Simulation summary

We ran RPBE on rescaled r²SCAN geometries on an additional O atom in a-W₄N (one simulation cell, highest-energy saddle on the lowest-barrier system-spanning path, near neighbours W 1.93, 1.95, 2.16, 2.19 Å, without ZPE) (remark: not checked against measurements; a site's energy may be too low, if the glass itself settled; a most stable site has a host atom moved to another place, and a lower one may have been missed; for H in metallic glasses such barriers are mostly above the measured ones; a learned potential made the glass) and found that its diffusion activation energy ED is 2.05 eV.
When an O atom (bonded to 2 In and 1 Ga; 3.82 Å from the defect) at interstitial H (charge -1; as a hydroxyl; nearest metals Zn at 2.3 Å, In at 2.6 Å, In at 2.6 Å, Zn at 2.9 Å and In at 3.0 Å) in amorphous In-Ga-Zn oxide (In:Ga:Zn = 4:1:1) is calculated with r²SCAN (remark: not checked against measurements; a learned potential made the glass; it may ionize in a larger cell; metals trap two of the electrons, and in HSE06 such forms are almost never as stable as charge +1; without the cell's charged background, about 0.2 eV higher per unit of positive charge; with the core hole its sign may differ), the initial-state O 1s binding energy relative to the average for oxygen in the defect-free film is -0.35 eV and the defect-induced initial-state shift in the O 1s binding energy of the same atom is -0.12 eV.
We ran ωB97M-V/C-PCM//B3LYP-D4 on the wet-etch step cleaving the Si-H bond of SiH(CH₃)₂-H (cluster model of H-rich SiC or SiCO) with HF₂⁻ in water (extra explicit H2O: 3, etchant: 1 mol/L, pathway: direct, no adduct) (remark: this method missed its lab check) and found that its Gibbs free energy of association of the separated reactants into the reactant complex at 25 °C is 38.2 kJ/mol, its ΔGTS relative to the free reactants at 25 °C (Si–F formed, Si–H broken, H transferred) is 95.4 kJ/mol and its Gibbs free energy change from the separated reactants to the product complex at 25 °C is -35.8 kJ/mol.
We ran HISS on near-interfacial nitrogen vacancy in the Si₃N₄/Si(111) system (2.4 Å deep in the a-Si₃N₄ layer measured from interface 1, bonded to 3 Si) (remark: one site in one model; shallow levels aren't counted) and found that its single stable charge state over the full range of EF in the Si gap is 1 e.